[AM05] HfTiGe2Si2 [F222, #22], (110) facet, 8.7 Å film: DOS within ~0.2 eV of EF = 0.533 states/eV per atom
[PBE+D3(BJ)] zirconium ditelluride (ZrTe2) [P-3m1, #164], isolated sheet, 4 layers: vacuum work function = 4.88 eV
[r2SCAN] Li2NbBiO6 [R3, #146]: theoretical largest gap near EF = 2.148 eV, theoretical E_LUMO − E_HOMO = 1.895 eV
[r2SCAN] MgCdGe2As4 [I-4]: harmonic average of the effective mass of holes over crystal directions = 0.136 m0, highest Γ-point phonon frequency of the simulation cell = 294.5 cm⁻¹, E_mix (ref. CdGeAs2 and MgGeAs2, both I-42d) = -1.133 meV/atom
[r2SCAN] B20 CoSi [P213], (001) surface, 8.8 Å film: vacuum work function = 4.50 eV [experiment: CoSi (P213): work function 4.87 eV (polycrystal)]
[PBE] cubic aluminum nitride [F-43m, #216], (110) facet, 4.7 Å film: EA = 3.58 eV [experiment: AlN (phase not stated): electron affinity 1.9 eV (clean surface, approximate)]
[PBEsol] Ti3NbCN3 [R3m], (11-20) surface, 6.0 Å film: vacuum work function = 3.58 eV
[PBE] rock salt tin arsenide: DOS within ~0.4 eV of EF = 0.376 states/eV per atom
[SevenNet-l3i5 (machine-learned potential)] anhydrite (calcium sulfate) [Cmcm, #63], (100) facet, 10.5 Å film: surface formation energy = 0.24 J/m^2
[PBEsol+D3(BJ)] phenacite-type germanium nitride, (0001) facet, 6.2 Å film: ionization potential = 6.03 eV
[PBEsol] B2 IrAl [Pm-3m]: lattice constant a = 2.991 Å, density = 13.61 g/cm3, mean nearest-neighbour (NN) spacing = 2.590 Å, mean bond length at the Ir site for 8-fold coordination = 2.590 Å [experiment: a = 2.977 Å (B2), density 13.709 g/cm³ (X-ray)]
[HSE06@PBE] SnSiO4 [I-4, #82], F replacing O, 12.5% F: theoretical E_LUMO − E_HOMO = 1.442 eV, net magnetic moment of the simulation cell (spin only) = 1 μ_B, maximum spin magnetic moment on a single atom = 0.271 μ_B
[PBEsol] HfZrO4 [Pmmn]: lattice constant a = 3.573 Å, lattice constant b = 3.573 Å, c lattice constant = 10.31 Å
[PET-MAD-S 1.6 (machine-learned potential)] NbMo2WTe8 [Pm] (remark: doubtful: it includes the strain energy of another functional's geometry): formation energy = -0.27 eV per atom
[PBE] YScAlN3 [P3m1, #156], (11-20) facet, 9.5 Å film: ionization potential = 3.15 eV
[WC] Ti2SiGe [C2/m, #12], (100) facet, 4.4 Å film: DOS within ~0.2 eV of EF = 0.520 states/eV per atom